{"compound": "the gas-phase dissociation AlMe2(NH3)⁻ → AlMe2⁻ + NH3", "method": "ωB97M-V//ωB97X-D3(BJ)", "remark": "not checked against measurements", "ΔE_diss(0 K) [eV]": 0.20}
{"compound": "amorphous InGaZnO4 cooled from the melt at 270 K/ps", "system": "Ga atom (bonded to 4 O; 3.16 Å from the defect) at an O vacancy holding two H (charge +2; as one H on metal and a hydroxyl; the missing O was bonded to 2 In, 1 Ga and 1 Zn; nearest metals Ga at 1.7 Å, Zn at 2.2 Å, In at 2.3 Å, In at 2.3 Å and In at 3.7 Å)", "method": "HSE06 on r2SCAN geometries", "remark": "such values missed their lab check; a learned potential made the glass", "⁷¹Ga quadrupole coupling constant (C_Q) [MHz]": -7.9}
{"compound": "amorphous Al2O3 surface model (OH coverage = 7.2 nm⁻²)", "system": "band of the Al-O stretch of OH bonded to Al (mixed with the bend of OH bonded to Al; the 3rd highest in wavenumber of 3 such; one mode per cell), 1.1 nm² per periodic cell", "method": "DFT-PBEsol", "remark": "one small patch, and a learned potential made the glass", "average bond length for the stretching mode [Å]": 1.814}
{"compound": "amorphous In-Ga-Zn oxide (In:Ga:Zn = 2:1:1)", "system": "Zn atom (neighbours O at 1.89, 1.93, 2.03, 2.13 and 2.34 Å; nearest metal Ga at 2.86 Å; 4.34 Å from the defect) at interstitial H (charge 0; as H on metal; nearest metals Ga at 1.9 Å, Zn at 2.6 Å, Ga at 2.7 Å, Ga at 2.8 Å and In at 2.9 Å)", "method": "LAK on r2SCAN geometries", "remark": "a learned potential made the glass; this form is never the stable one in HSE06", "spin-up minus spin-down s-electron count in the atomic PAW sphere [electrons]": -0.002, "p contribution to the atom's net spin in its projector augmented-wave (PAW) sphere [electrons]": 0.000, "net spin of d character in the atom's projector augmented-wave sphere [electrons]": 0.008}
{"compound": "SiMe3(NMe2) adsorbed on a free monolayer of MoS2, with one top S in 16 missing", "system": "molecularly adsorbed at 0.72 per nm²", "method": "r2SCAN+rVV10", "q_ads (Bader, net) [e]": 0.02, "E_vac(after adsorption) − E_vac(before adsorption) [eV]": -0.28}
{"compound": "clean NiSi(010) (Pnma setting, b the shortest axis)", "system": "O atom (in C3NiO3; bonded to C; one of 3 alike) of reacted Ni(CO)4 (split into C3NiO3 (on Ni and Si) and CO (on Ni)), θ = 0.89 nm⁻²", "method": "r2SCAN ΔSCF on r2SCAN+rVV10 geometries", "remark": "not checked against measurements; the thin slab distorts; the surface is metastable, as it has a lower form; other products may be lower", "O 1s binding energy shift relative to O bonded to C in gas-phase Ni(CO)4 (work function of the adsorbate-free surface added) [eV]": -2.74, "O 1s XPS shift due to initial-state effects, relative to C-bound O in Ni(CO)4 vapor, after adding the work function of the surface without adsorbate [eV]": -0.10, "O 1s final-state shift (screening part only) vs. C-bonded O in Ni(CO)4(g), after adding the adsorbate-free surface work function [eV]": -2.64}
{"compound": "gaseous SiF3(SH)", "system": "name: trifluoro(sulfanyl)silane", "method": "binary-encounter-Bethe (BEB) theory on Hartree-Fock orbitals with an ωB97M-V threshold", "remark": "not checked against measurements", "peak electron-impact TICS [Å²]": 8.04, "incident electron energy at maximum ionization cross section [eV]": 94}
{"compound": "hydroxylated (101) face of α-cristobalite (SiO2) bearing 4.9 Q³ silanols per nm²", "system": "etch step (*O)3SiBr + HF(g) + H2O(g) → (*O)2SiBrF + *OH + H2O(g) (HF breaking the Si-O back bond, with H2O as the proton's relay), A_cell = 1.63 nm²", "method": "HSE06-D3(BJ)//r2SCAN+rVV10 with a CCSD(T) cluster correction", "remark": "r2SCAN+rVV10 missed its lab check on barriers", "barrier height ΔE‡ above the adsorbed pre-reaction complex [eV]": 1.61, "relative TS energy (separated reactants = 0) [eV]": 0.42, "reverse activation barrier measured from an intermediate state [eV]": 0.46}
{"compound": "Ag(111) with 0.9 Br per nm² on its terrace", "system": "etch step *Ag + *Br → AgBr(g) (the Ag is an adatom, and takes Br from the terrace), 1.15 nm² cell", "method": "r2SCAN+rVV10", "remark": "the saddle may be that of another motion", "net Bader charge on the reacting Br atom at the saddle point [e]": -0.51}
{"compound": "gaseous MgF2", "system": "name: magnesium difluoride", "method": "binary-encounter-Bethe (BEB) theory on Hartree-Fock orbitals with an ωB97M-V threshold", "remark": "not checked against measurements; its ionization threshold is unsure; may be too high, from the shift of the highest orbital", "total electron impact ionisation cross-section at 15 eV [Å²]": 0.227, "total electron impact ionisation cross-section at 20 eV [Å²]": 1.14, "total electron impact ionisation cross-section at 30 eV [Å²]": 2.56, "total electron impact ionisation cross-section at 50 eV [Å²]": 3.93, "total electron impact ionisation cross-section at 70 eV [Å²]": 4.46, "total electron impact ionisation cross-section at 100 eV [Å²]": 4.64}
{"compound": "slab model of the orthorhombic Pca21 ZrO2 (001) surface (free-standing, 6 cation layers)", "system": "polar axis c, with 1 × (O added as a peroxide) on each face per 27 Å² cell, faces named by its polarization as cut", "method": "LDA on r2SCAN+rVV10 geometries", "remark": "not checked against measurements; the film left that phase as it relaxed, and what it became depends on the search; rough, as the bare film leaves this phase", "adsorption energy per O atom as peroxide, relative to the bare film and O2 (negative if favorable) [eV]": -0.625}
{"compound": "vitreous Si2N2O", "system": "one Ar atom, at the bottleneck of one cell, ring of 6 Si, 2 N and 4 O atoms, centered 1.97 Å from the nearest atom of the unperturbed glass, shortest contact Ar–N 2.38 Å", "method": "transition-state theory on r2SCAN+rVV10", "remark": "not checked against measurements; a learned potential made the glass; uncertain by an order of magnitude or more; a real film may be far more permeable", "base-10 logarithm of the gas permeability of that cell in mol/(m·s·Pa) at 25 °C in the dilute limit": -78.7, "base-10 logarithm of the gas permeability of that cell in mol/(m·s·Pa) at 200 °C in the dilute limit": -55.0, "base-10 logarithm of the gas permeability of that cell in mol/(m·s·Pa) at 400 °C in the dilute limit": -42.9, "base-10 logarithm of the gas permeability of that cell in mol/(m·s·Pa) at 900 °C in the dilute limit": -30.8}
{"compound": "surface reaction Zn(C2H5)(ads) + H(ads) → Zn(ads) + C2H6(ads) on Co(0001)", "method": "r2SCAN+rVV10//rev-vdW-DF2", "remark": "this method puts whole depositions too far uphill", "ΔrE for separately adsorbed species [eV]": 0.12}
{"compound": "C14 Laves phase KPb2", "system": "structure optimized with r2SCAN", "method": "r2SCAN + Boltzmann transport with a constant mean free path", "remark": "this method missed its lab check; the bands' parts of the mean Hall coefficient nearly cancel, so unequal scattering could change even its sign", "apparent carrier conc. n_Hall at 295 K (from magnitude of avg. RH) [×10²² cm⁻³]": 4.93, "Hall-effect mobility at 295 K per nm of carrier mean free path [cm² V⁻¹ s⁻¹]": 0.575}
{"compound": "AlClF2(ads) → AlClF(ads) + F(ads) on Al-terminated RuAl(100)", "method": "RPBE//rev-vdW-DF2", "remark": "this method puts whole depositions too far uphill", "ΔrE for separately adsorbed species [eV]": 0.70}
{"compound": "zinc-blende BP", "system": "silicon incorporated on the phosphorus sublattice", "method": "DFT-HSE06", "remark": "this charge state isn't settled", "dNN(Si–B) at q = +1 [Å]": 1.98, "off-center distance of the Si dopant, charge state +1 [Å]": 0.04, "dNN(Si–B) at q = 0 [Å]": 1.99, "off-center distance of the Si dopant, charge state 0 [Å]": 0.02}